Calculated properties

## Ta₂NbP₃ (space group R32, No. 155), (10-10) face, 4.9 Å thick film
r²SCAN results
E_surf: 2.44 J m-2